Simulation summary

Crystal, System, Functional, Remark, "Molecular E_ads, negative for exothermic adsorption [eV]"
pristine (100) surface of TiN, "MoO2Cl2 adsorbed on a full inhibitor layer of 1-octanethiol (bound by OctSH → C8H17S* + ½ H2; 5.6 per nm²), less one molecule per cell,, 1.78 nm² cell", r2SCAN+rVV10, "not checked against measurements; the adsorbed precursor has a lower state, perhaps behind a barrier; the reference layer relaxed to a lower form", -0.44
bare a-HfO₂, "HfCl4 adsorbed on a full inhibitor layer of aniline (bound by aniline → C6H6N* + H*; 1.7 per nm²), 1.19 nm² cell", r2SCAN+rVV10, not checked against measurements; one patch of a glass that a learned potential made, -2.36